Calculations on AuCuZn2 [Pmmn] with PBEsol yield a density of states within about 0.4 eV of the Fermi level of 0.268 states/eV per atom.
Calculations on In₂AuPd₈ [C2/m, No. 12] with HSE06 yield a density of states within about 0.4 eV of the Fermi level of 0.332 states/eV per atom.
Calculations on Ge substituting for Si (site 1 of 2) in Hf2MoPtSi2 [Pmc21] (1 in 8) with PBEsol yield a density of states within about 0.4 eV of the Fermi level of 0.622 states/eV per atom.
With BLYP, we obtain for the neutral point defect Ni_Ag in Sn₂NiCu₃Ag₂ [Pmm2, No. 25] (supercell size: 32 atoms) a density of states within about 0.4 eV of the Fermi level of 0.393 states/eV per atom.
Calculations on the point defect Sn_Te (next to 1 Ti and 2 Zr) in TiZrTe₄ [P2/m, No. 10] (substituted fraction x = 1/16) with LDA yield a density of states within about 0.4 eV of the Fermi level of 0.572 states/eV per atom.
With LDA, we obtain for the neutral point defect V_Te in Zr₂BTe [P6₃/mmc, No. 194] (supercell size: 32 atoms) a density of states within about 0.4 eV of the Fermi level of 0.532 states/eV per atom.
Calculations on the neutral point defect Ge_Ag (site 1 of 2) in GaAg₂GeTe₄ [I4̄, No. 82] (supercell size: 32 atoms) with HISS yield a density of states within about 0.4 eV of the Fermi level of 0.294 states/eV per atom.
With optB86b-vdW, we obtain for the neutral point defect Caᵢ in Cu₂CaBaSi₂ [P3̄m1, No. 164] (supercell size: 24 atoms) a density of states within about 0.4 eV of the Fermi level of 0.521 states/eV per atom.
Calculations on Pt substituting for Rh in CrRh2Sn [P4/mmm] (1 in 16) with r2SCAN yield a density of states within about 0.4 eV of the Fermi level of 0.571 states/eV per atom, a spin polarisation near the Fermi level of 53.51 %, a net spin moment of the cell of 30.15 μB and a largest spin moment on one atom of 3.531 μB.
With HSE06, we obtain for In₅Rh₆La [Cmmm, No. 65] a density of states within about 0.4 eV of the Fermi level of 0.274 states/eV per atom.
With r2SCAN, we obtain for the point defect La_Ba in YBaB₁₂ [Fm3̄m, No. 225] (substituted fraction x = 1/4) a density of states within about 0.4 eV of the Fermi level of 0.092 states/eV per atom.
With r2SCAN+SOC, we obtain for the neutral point defect V_Sn in SnAlSc₆ [P4/mmm, No. 123] (supercell size: 32 atoms) a density of states within about 0.4 eV of the Fermi level of 1.470 states/eV per atom.
Calculations on a neutral C vacancy in TiMnGaC [P-6m2] (32-atom cell) with HSE06 yield a density of states within about 0.4 eV of the Fermi level of 0.377 states/eV per atom, a spin polarisation near the Fermi level of 24.83 %, a net spin moment of the cell of 25.21 μB and a largest spin moment on one atom of 3.448 μB.
Calculations on the point defect Au_Ag (next to 8 Ag, 2 In and 2 Sb) in InAg₆Sb [P4/mmm, No. 123] (substituted fraction x = 1/24) with r2SCAN+D3(BJ)-ATM yield a density of states within about 0.4 eV of the Fermi level of 0.256 states/eV per atom.
With N12, we obtain for Ag substituting for Au in Y2AuZn [P4/mmm] (1 in 8) a density of states within about 0.4 eV of the Fermi level of 0.762 states/eV per atom.
Calculations on IrPdNi4Ge4Si2 [I4mm] with r2SCAN yield a density of states within about 0.4 eV of the Fermi level of 0.452 states/eV per atom, a shear modulus (Hill average) of 53.56 GPa, a Young's modulus (Hill average) of 144.3 GPa, an energy of mixing from PdNi2Ge2Si and IrNi2Ge2Si in the P4mm structure of -3.893 meV/atom, a Poisson's ratio (Hill average) of 0.347 and a longitudinal speed of sound in a polycrystal of 5.088 km/s.
With HSE06, we obtain for the point defect In_Zn (10-fold site) in Zn₁₂Lu [C2/m, No. 12] (substituted fraction x = 1/24) a density of states within about 0.4 eV of the Fermi level of 0.189 states/eV per atom.
With HSE06, we obtain for the neutral point defect Cu_Pd in ZnCuPdLa [R3m, No. 160] (supercell size: 32 atoms) a density of states within about 0.4 eV of the Fermi level of 0.506 states/eV per atom.
Calculations on the point defect Lu_Yb in hexagonal Laves phase Os₂Yb (substituted fraction x = 1/12) with PBEsol yield a density of states within about 0.4 eV of the Fermi level of 2.780 states/eV per atom.
Calculations on the point defect Al_Ga in GaRh₇ [Fm3̄m, No. 225] (substituted fraction x = 1/4) with r2SCAN+D3(BJ)-ATM yield a density of states within about 0.4 eV of the Fermi level of 0.961 states/eV per atom.
Calculations on the neutral point defect V_Sc in Sc₃O [P6₃22, No. 182] (supercell size: 24 atoms) with HSE03 yield a density of states within about 0.4 eV of the Fermi level of 0.927 states/eV per atom.
With vdW-DF-cx, we obtain for the point defect Pt_Au (5-fold site) in Al₄Au₂YSi [P4/nmm, No. 129] (substituted fraction x = 1/8) a density of states within about 0.4 eV of the Fermi level of 0.245 states/eV per atom.
Calculations on the point defect Au_Pt (next to 3 Ca, 4 Pt, 3 Sn and 1 Y) in Sn₂Pt₄YCa [P6̄m2, No. 187] (substituted fraction x = 1/16) with rev-vdW-DF2 yield a density of states within about 0.4 eV of the Fermi level of 0.472 states/eV per atom.
Calculations on Ti₆TeSe [Pm3̄, No. 200] with LDA+SOC yield a density of states within about 0.4 eV of the Fermi level of 1.373 states/eV per atom.